Simulation summary

Within DFT (LDA), Zr2Au4Cd3 (P-3m1) (remark: doubtful: it includes the strain energy of another functional's geometry) is found to have a formation enthalpy of -0.4 eV/atom. Within SevenNet-0 (machine-learned potential), antiperovskite Ba3SnO is found to have a formation enthalpy of -1.5 eV/atom. Within DFT-r2SCAN, CaCr2O5 (P2_1/m) (remark: not the ground state; doubtful) is found to have a formation enthalpy of -2.4 eV/atom. Within DFT-r2SCAN, MoCu3 (Pmmm) is found to have a formation enthalpy of 0.3 eV/atom. CaPb2SnTe3S (Pm) was studied in DFT-HSE06 (remark: doubtful: it includes the strain energy of another functional's geometry), where its formation enthalpy equals -0.8 eV/atom. Within RPA@r²SCAN, SrAg2Te2 (I4/mmm) is found to have a formation enthalpy of -0.8 eV/atom. Hf2Mo (C2/m) was studied in DFT-r2SCAN, where its formation enthalpy equals -0.1 eV/atom. Within N12, Mg4ZnSe5 (R-3m) is found to have a formation enthalpy of -0.9 eV/atom. Within DFT-r2SCAN, LaSH (P-6m2) is found to have a formation enthalpy of -1.8 eV/atom. Within PET-OMAD-S (machine-learned potential), Pb2SnZnS4 (Pm) is found to have a formation enthalpy of -0.5 eV/atom. Within DFT-r2SCAN, Fe8Rh3Pd2Ni3 (Amm2) (remark: doubtful: it relaxed to a cell whose proportions differ from the given one's by over 8%) is found to have a formation enthalpy of -0.1 eV/atom. CuCd2GaTe4 (I-42m) was studied in DFT (LDA), where its formation enthalpy equals -0.3 eV/atom. CuCdAlSe3 (Cm) was studied in DFT-PBEsol, where its formation enthalpy equals -0.6 eV/atom. Sr2TiBiS6 (R-3) was studied in OFR2 (remark: doubtful: it includes the strain energy of another functional's geometry), where its formation enthalpy equals -1.3 eV/atom. Within DFT-r2SCAN, K2AgMnBr6 (C2/m) (in the ferromagnetic phase) is found to have a formation enthalpy of -1.4 eV/atom. Within PET-OMat-S (machine-learned potential), NaCuMnTeSe (P3m1) is found to have a formation enthalpy of -0.5 eV/atom.